Computed values

crystal  symmetry  functional  remark  result
BeAl2SiN4  Pc, No. 7  HSE06  -  calculated energy band gap 6.42 eV
MnSn3  P-1  r²SCAN  the magnetic order is undecided  magnetic moment per atom 0.00 μB/atom
MgSbTe  P3m1, No. 156  r2SCAN+rVV10  -  magnetic moment per atom 0.00 μB/atom
BaY2MnHPO2F2  P6_3mc, No. 186  r²SCAN  -  magnetic moment per atom 0.00 μB/atom
TiWC2  R-3m, No. 166  r²SCAN  -  ρ 10.42 g/cc; crystal binding energy relative to isolated atoms 7.47 eV/atom; electronic density of states at the Fermi level N(E_F) 0.29 per eV per atom
Mn2MoO6  P-1  r2SCAN+U  -  max. atomic moment 4.08 Bohr magnetons; magnetization 0.18 T; energy of the lowest non-ferromagnetic order relative to the ferromagnetic state -12 meV per magnetic atom
Fe2AsSe3(001)  Pm, No. 6  r²SCAN  -  surface energy 0.76 J m-2
Ti3MoN5  C2/m, No. 12  r²SCAN  -  ΔE_f -1.46 eV/atom
CaLa2IrO6  C2/m  r²SCAN  -  ΔE_f -2.77 eV/atom
Co3SnSi  Amm2, No. 38  r²SCAN  -  volume per atom 14.7 Å^3/atom
LiTaNb2N4  Pnn2  r²SCAN  -  volume per atom 10.1 Å^3/atom
LuCr2Zn4(112)  I4/mmm, No. 139  r²SCAN  -  workfunction 4.10 eV